DFT results

1. cyclo[CH(SiH3)CHCHCHCH]* -> (C5H5)* + SiH3* on Si-terminated ZrSi2(021), cell axes c < a < b: harmonic transition-state theory on r2SCAN+rVV10//rev-vdW-DF2 (remark: the same calculation in rev-vdW-DF2 missed its lab check on barriers) log10 of the forward rate constant in s⁻¹ at 200 °C 2.1, log10 of the forward rate constant in s⁻¹ at 300 °C 4.0, log10 of the forward rate constant in s⁻¹ at 400 °C 5.2, 300 °C reverse rate constant per site at unit coverages, log10(k/s⁻¹) -3.0, log10 of the reactive sticking probability at 300 °C -1.0
2. Al3Ru2 (space group I4/mmm), structure type Os2Al3, shear plane (110), shear direction [1-10], other σij = 0: r2SCAN meta-GGA ΔV/V0 at shear strain γ = 1.4% 0.0 %, ΔV/V0 at shear strain γ = 3.5% 0.0 %, ΔV/V0 at shear strain γ = 7% 0.2 %, ΔV/V0 at shear strain γ = 10.5% 0.4 %, ΔV/V0 at shear strain γ = 14% 0.6 %, ΔV/V0 at shear strain γ = 17.5% 1.0 %
3. GaN, nearest-neighbor Be_Ga–Mn_Ga pair, charge +1, Cs symmetry, local vibrational mode: the highest of 3 found about its light atoms, in a phonon gap: PBEsol at r2SCAN's lattice (remark: its lab check passed, but had no case like this) harmonic vibrational frequency 456 cm⁻¹
4. reaction 5 MoH2Cp2(g) + 6 SiH3Cl(g) → Mo5Si3(s) + 10 CpH(g) + 3 SiCl2(g) + 9 H2(g): r2SCAN+rVV10//rev-vdW-DF2 (remark: this method missed its lab check, putting depositions too far uphill) reaction energy without zero-point or thermal corrections 2.92 eV, ΔG_rxn (200 °C, each gas at 1 bar) -4.71 eV, ΔG_rxn (300 °C, each gas at 1 bar) -6.29 eV, ΔG_rxn (400 °C, each gas at 1 bar) -7.84 eV
5. α-cristobalite SiO2(101) at 4.9 NH2/nm², etch step (*O)SiF3 + HF(g) + HF(g) → *OH + HF(g) + SiF4(g) (HF breaking the last Si-O back bond, with a second HF as the proton's relay; once the site has reacted with 2 HF), 1.63 nm² slab model: rev-vdW-DF2//r2SCAN+rVV10 (remark: r2SCAN+rVV10 missed its lab check on barriers; a higher saddle may lie on the way; a lower path may exist; the surface is metastable, as it has a lower form) energy of the transition state with respect to the infinitely separated reactants 0.30 eV, reverse barrier from the adsorbed products 1.21 eV
6. monolayer MoS2 on a polar monolayer of α-In2Se3-type Ga2S3, 2×2 on √3×√3 cells, rotated by 30°, the polar layer strained to fit, the polar layer's dipole towards MoS2, which lies on its fourfold side: rev-vdW-DF2 (remark: not checked against measurements; this method probably binds layers somewhat too strongly) interlayer cohesive energy 15.27 meV Å⁻²
7. N4Si3, recoiling N atom, β-Si3N4 structure, on a threefold axis, 3-fold coordinated by Si, 182-atom supercell at 0 K, PKA direction about 3° off a bond axis, pointing toward that neighbour, 3° from the nearest bond direction, 87° from the c axis, impact parameter 0.1 Å with the Si atom 1.7 Å ahead, single trajectory at a PKA energy of 51.4 eV: r2SCAN meta-GGA (remark: not checked against measurements) highest potential energy of any trajectory frame, referenced to the ideal crystal 41.10 eV
8. H interstitial near the SiO2–Si(110) interface, 0.3 Å into the Si from interface 1, bonded to 1 Si at charge +1, bonded to 1 Si at charge -1: HISS (remark: one site in one model; a metastable level in HSE06; its rebonding leaves an atom further out short of a bond; the same calculation in HSE06 missed its lab check) Et − Ev (0/-1), Si 0.91 eV
9. a shorted capacitor of polar (Pca21) Hf0.5Zr0.5O2 (001) between Mo(110) electrodes, 8 cation planes thick, ordered alloy, bcc Mo strained to fit the film, single domain, polarization counted from cubic fluorite, with Si in place of all the outermost cations at its top interface, polarized away from the top interface: r2SCAN+rVV10 (remark: not checked against measurements) top-interface n-type SBH change from its stoichiometric value 0.10 eV
10. tetragonal HfO2, Co_i: HSE06 hybrid DFT (remark: a lower state may be missing; this method missed its lab check on levels) zero-phonon line (ZPL) for hole capture at q = +1 3.30 eV, dFC (hole capture, initial charge state +1) 1.08 eV, average phonon energy for hole capture in charge state +1 57 meV, lower limit of the Huang-Rhys parameter for hole capture at q = +1 18.9, ΔEb (classical, nonradiative hole capture, q = +1) 1.13 eV, luminescence peak if a centre of charge +1 captures a hole radiatively 2.22 eV
11. H/4H-SiC(0001) at a coverage of one H on every surface Si site, etch step (*C)3Si• + COF2(g) → (*C)3SiF + COF(g) (the dangling bond taking F from COF2), 0.98 nm² slab model: rev-vdW-DF2//r2SCAN+rVV10 (remark: r2SCAN+rVV10 missed its lab check on barriers; on the hexagonally stacked one of this polytype's two terraces; semilocal DFT tends to lower or remove radicals' barriers) activation energy from the adsorbed state 0.70 eV, energy of the transition state with respect to the infinitely separated reactants 0.56 eV, reverse barrier from the adsorbed products 1.93 eV, largest forward energy span between any two states of the reaction profile, including desorption 0.70 eV
12. AlN with dual cation substitution by Ca (25%) and Sn (25%) in the layered-hexagonal (h-BN-type) phase, layers held planar, 0 GPa, Al24Ca12Sn12N48 quasirandom supercell, single configuration: r2SCAN+rVV10 average Bader charge per Al atom 2.49 e, average Bader charge per Ca atom 1.43 e, average Bader charge per Sn atom 2.05 e, average Bader charge per N atom -2.11 e
13. aqueous species Mn(C6H5O7)(OH)(H2O)4²⁻, distorted octahedral, sextet, ligand bound by 1 carboxyl O, protonated at alcohol O; ligand, in any protonation state: citrate: B3LYP-D4/C-PCM with no outer waters highest harmonic vibrational frequency 3818 cm⁻¹
14. amorphous InGaZnO4 with 6.9 OH/nm², band of the Si-O stretch of O bonded to Ga and Si (one mode per cell) at the reacting site after the step O-SiH2(NEt2)* + H2O → O-SiH2(OH)* + HNEt2 (earlier: SiH2(NEt2)2 binds at O-H and loses NEt2 as HNEt2), A_cell = 1.2 nm²: r2SCAN+rVV10 (remark: one small patch, and a learned potential made the glass; the product may have lower forms) average length of the stretching bonds 1.618 Å, bond-parallel Cartesian force constant k∥ between the two bonded atoms 28.2 eV/Å², band composition (share of the assigned motion) 70 %
15. bare Ta(110), ordered monolayer of the amine C12H27N (R-NH2 → RNH2*, R = dodecyl), 5.21 molecules per nm², 2 per cell: rev-vdW-DF2 (remark: not checked against measurements) ΔE_rxn per molecule (vs uncoated surface + gas, negative if favourable) -1.84 eV, areal reaction energy ΔE/A (uncoated surface and gas as reference, ΔE < 0 favorable) -9.6 eV/nm², substrate workfunction (WF) before SAM deposition 5.02 eV
16. bixbyite O3Y2, nearest-neighbor Hf_Y–O_i pair, charge state +1, C1 symmetry: HSE06 at r2SCAN's lattice length of the defect's O-O bond 1.448 Å
17. oxidative addition of Si2H6 at the Ir centre of Ir(Me-amd)(CO)2 in the gas phase to yield Ir(Me-amd)(SiH3)2(CO)2, Me-amd: N,N'-dimethylacetamidinate: ωB97X-D3(BJ) activation entropy at 298 K and 1 bar relative to the separated reactants on the singlet surface -180.4 J/(mol K), zero-point vibrational energy contribution to the enthalpy of activation from separated reactants along the singlet path 6.2 kJ mol⁻¹
18. Si_Hf defect near the interface between amorphous HfO2 and the amorphous In3GaZn2O8 beneath it, at a depth of 2.5 Å in amorphous HfO2 from interface 1, 8-fold coordinated by O: HSE06 hybrid DFT (remark: one site in one model; this method missed its lab check) one third of the trace of the 17O hyperfine tensor A, atom with the most spin, charge state +3 -42.7 MHz
19. the reactant complex of the gas-phase silylation Ni(tmeda)Cl2 + SiHCl3 → Ni(SiCl3)(tmeda)Cl + HCl, triplet; tmeda: tetramethylethylenediamine: PBE0-D3(BJ)//ωB97X-D3(BJ) (remark: not checked against measurements) enthalpy minus the summed enthalpies of the isolated reactants, all at 298 K -22.5 kJ mol⁻¹
20. HfO2/Si(001) stack, Si atom (bonded to 1 H at 1.51 Å, 1 O at 1.65 Å and 2 Si at 2.39 to 2.42 Å; bonded to the added H; 0.1 Å into the Si from the interface) at an O vacancy with added 2 H (charge 0; at the interface) in a stack: r2SCAN ΔSCF on HSE06 geometries (remark: atoms' shifts narrowly missed their lab check; one small model of the interface; the frozen core made Si's shifts 12% too large in test molecules) Si 2p XPS chemical shift from the mean binding energy inside the defect-free silicon 1.23 eV
21. F-passivated 2×1 Si(100) surface with each dimer atom capped by a single F, one impact of a neutral 50 eV Ar atom, perpendicular incidence, target point 0.1 Å from the highest Si, line 0.59 Å from F lying 1.5 Å above the top and 0.10 Å from Si lying at the top, substrate at 0 K: r2SCAN molecular dynamics (remark: one trajectory, not a mean) end-of-run kinetic energy of the non-escaping atoms at t = 463 fs 10.31 eV, potential energy change at the end of the simulation (463 fs) 17.80 eV, final energy loss to the surrounding solid through damping after 463 fs 20.70 eV
22. TS of the oxidative addition IrCl3(g) + Si2H6(g) → Ir(SiH3)2Cl3(g), via the spin-triplet route: ωB97X-D3(BJ) magnitude of ν_imag 281 cm⁻¹, Ir–H bond length (additional bond between the reactants) 1.96 Å, Mayer bond order of the extra iridium–hydrogen bond connecting the two reactant fragments 0.24, Hirshfeld charge of the first reactant fragment -0.28 e, Nα − Nβ on the first reactant fragment 1.66
23. interstitial hydrogen in amorphous indium tin oxide (In:Sn = 9:1), number of atoms: 153, sample index: 3: r2SCAN meta-GGA (remark: a learned potential made the glass; not checked against measurements) arithmetic mean of the energies at all O sites, relative to the lowest-energy form found, at charge +1 0.75 eV, root-mean-square deviation of the site energy from its mean over all O sites, q = +1 0.40 eV
24. H3PO4-mediated Ge–Si bond hydrolysis in GeH(SiH3)(OH)–SiH3 (SiGe cluster model) in water, direct mechanism with no adduct intermediate, 3 additional explicit waters, etchant concentration 1 mol/L: ωB97M-V/SMD//B3LYP-D4 (remark: this method missed its lab check; ωB97M-V's barriers for Ge and SiGe are far above those from measured etch rates) Gibbs free energy of activation ΔG‡ at 25 °C for the greatest climb from the reactants or any previously reached minimum 168.8 kJ mol⁻¹, common logarithm of the transition-state theory (TST) rate per bond per second in 1 molar etchant at 25 °C -16.8, log10 of the dilute-limit bimolecular TST rate constant per bond in M⁻¹ s⁻¹ at 25 °C -16.8
25. amorphous HfO2/amorphous InGaZnO4 heterostructure, interstitial H (charge +1; 3.3 Å into the amorphous HfO2 from the interface; nearest its centre are H at 0.0 Å, O at 1.0 Å and O at 2.2 Å) in a stack: PBEsol on HSE06 geometries (remark: atoms' shifts narrowly missed their lab check; one small model of the interface) initial-state O 1s BE with the defect minus that without it, for one atom 1.0 Å from the defect center 1.35 eV, initial-state O 1s BE with the defect minus that without it, for one atom 2.2 Å from the defect center 0.25 eV, initial-state O 1s BE with the defect minus that without it, for one atom 2.5 Å from the defect center 0.17 eV, initial-state O 1s BE with the defect minus that without it, for one atom 2.6 Å from the defect center 0.15 eV, mean initial-state O 1s core-level shift (CLS) in binding energy due to the defect for 2 atoms at 2.7 Å from its centre 0.17 eV, mean initial-state Hf 4f core-level shift (CLS) in binding energy due to the defect for 2 atoms at 2.8 Å from its centre 0.27 eV
26. MgSe4Zn3 (space group P-43m), Li_Zn, ordered phase of the alloy: DD-RSH-CAM (remark: a lower state may be missing; a further charge may be stable; this method missed its lab check) highest stable charge state 1 e, lowest stable defect charge state -1 e
27. a-In–Ga–Zn–O with cation ratio In:Ga:Zn = 1:3:2, O atom (bonded to 2 Ga and 1 Zn; 2.84 Å from the defect) at an O vacancy with one H 3.8 Å away (charge -1; as H on metal; the missing O was bonded to 3 Ga; the metals nearest to the vacant site are Ga at 1.4 Å, In at 2.1 Å, Zn at 2.4 Å, Ga at 3.3 Å and Ga at 3.4 Å): LAK on r2SCAN geometries (remark: such values missed their lab check; a learned potential made the glass; metals trap two of the electrons, and in HSE06 such forms are almost never as stable as charge +1) ¹⁷O C_Q 4.91 MHz
28. (010)-oriented monoclinic ZrO2 between two (001)-oriented TiN electrodes with O added at an areal density of 5.5 nm⁻², interstitial H (3.3 Å into the electrode from the electrode's outer plane; nearest its centre are H at 0.0 Å, Ti at 1.8 Å and Ti at 1.8 Å) in a stack: PBEsol on r2SCAN geometries (remark: atoms' shifts narrowly missed their lab check; one small model of the interface; a lower structure may be missing) mean initial-state N 1s core-level shift (CLS) in binding energy due to the defect for 3 atoms at 3.5 Å from its centre -0.02 eV
29. Al2O3 (amorphous) on Ga2O3(-201) (β phase), Al atom (bonded to 5 O at 1.76 to 2.04 Å; 3.2 Å from the defect's centre; 3.8 Å into the amorphous Al2O3 from the interface) at an O vacancy (charge +2; 1.9 Å into the amorphous Al2O3 from the interface) in a stack: PBEsol ΔSCF on HSE06 geometries (remark: atoms' shifts narrowly missed their lab check; one small model of the interface; the glass has partly ordered; the frozen core made Al's shifts 12% off in test molecules) EB − ⟨EB⟩ for Al 2p (average taken inside the amorphous Al2O3 without the defect) 1.08 eV, initial-state contribution to the Al 2p core-level shift relative to the mean line position inside defect-free amorphous Al2O3 1.14 eV, screening contribution to the Al 2p binding-energy shift with respect to the average inside the a-Al2O3 without the defect -0.06 eV
30. a free-standing (001) film of 6 cation layers cut from antipolar orthorhombic (Pbca) HfO2, indexed on a 10.0 × 5.2 × 5.0 Å cell, bare, doped with 1 Al for Hf and 1 interstitial H per 52 Å² cell, dopants in the second cation layer: PBEsol on r2SCAN+rVV10 geometries (remark: not checked against measurements; includes a lasting rearrangement of the host; includes a move of the H to the surface) solution energy E_sol of Al from corundum and H2O, with release of monoclinic HfO2 -0.606 eV per Al, Δ(E_vac,near − E_vac,far) on doping (faces near to and far from the dopants) -0.93 eV
31. Ti5Si3(0001), Si/Ti-terminated: cyclo[CCCCHCHCH]* → cyclo[CCCCCHCH]* + H*: harmonic transition-state theory on optB88-vdW//rev-vdW-DF2 (remark: the same calculation in rev-vdW-DF2 missed its lab check on barriers; the program warned about an electronic state) log10 of the forward rate constant in s⁻¹ at 200 °C -10.2, log10 of the forward rate constant in s⁻¹ at 300 °C -6.1, log10 of the forward rate constant in s⁻¹ at 400 °C -3.1, 300 °C reverse rate constant per site at unit coverages, log10(k/s⁻¹) -4.1
32. N2TaTi (space group I4_1/amd), In_N, ordered phase of the alloy: RPBE on r2SCAN geometries (remark: not checked against measurements) In impurity formation energy, referenced to bulk In and N2 9.99 eV